Simulation summary

compound, space group, case, method, formation enthalpy [eV]
orthorhombic BaYAuSe3, Cmcm, "neutral vacancy on the selenium sublattice (V_Se), Se-rich growth conditions", HSE06, 1.8
EuMg2Al2N4, Cm, "neutral N vacancy, N-rich", r2SCAN+rVV10, 4.5